Calculated properties

[r2SCAN with HSE06 band edges] ZrO2 (P42/nmc), Zn on Zr's site, with the pure elements as reservoirs (remark: not checked against measurements): defect formation enthalpy with the Fermi energy at midgap = 7.22 eV, stable charge state q at midgap EF = -2 e
[r2SCAN with HSE06 band edges] zinc-blende Ge0.5Si0.5 (F-43m), Ag atom occupying a Ge lattice site, using elemental reference phases for the atomic chemical potentials (remark: not checked against measurements): defect formation enthalpy with the Fermi energy at midgap = 2.57 eV, stable charge state q at midgap EF = 0.00 e